Computed values

formula; space group; system; theory; density of states N(E) averaged over approximately E_F ± 0.4 eV [states/eV per atom]
tantalum rhodium carbide (Ta2RhC); R-3m; neutral Ta-site vacancy (V_Ta), 28-site supercell; r2SCAN+SOC; 0.525